Computed values

A neutral vacancy on the Hg sublattice (site 4 of 4) in MgHg4Zn3S8 (space group P3m1) (48-atom cell, μ_i = μ_i(pure element)) was studied in MACE-MPA-0+D3(BJ) (machine-learned potential), where its energy of formation equals 2.02 eV.

Cs2PdS2 (space group Immm) was studied in SevenNet-0 (machine-learned potential), where its lowest ω_opt(Γ) (< 0 if imaginary) equals 41.18 cm⁻¹.

A (110) slab of Sc4PdAg3 (space group P4/mmm) (7.1 Å thick) was studied in HSE06, where its workfunction equals 3.46 eV.

A (110) slab of CsCl-type uranium arsenide (7.3 Å thick) was studied in PBEsol, where its workfunction equals 3.53 eV.